DFT results

Calculations on C substituting for O (next to 1 Sn) in Ruddlesden-Popper Ba2SnO4 in I4/mmm (1 in 20) with GGA-PBEsol yield a ΔE_sub of 8.06 eV.
With r2SCAN meta-GGA, we obtain for the trigonal CdTlSbCl6(11-20) surface in P312, No. 149 (slab thickness = 6.8 Å) a surface formation energy of 0.10 J/m^2.